First-principles data

r2SCAN+rVV10 predicts that Sn2P2S6 [P2_1/c, #14] has a largest eigenvalue of κ_lat (r2SCAN, phonon BTE, T = 300 K) of 0.60 W/(m K). r²SCAN gives ZnSeO3 [Pnma, #62] a largest eigenvalue of κ_lat (r2SCAN, phonon BTE, T = 300 K) of 2.19 W/(m K).